First-principles data

1. GeHg₂P₄Si in I4̄: HSE06 atomic volume 22 Å³/atom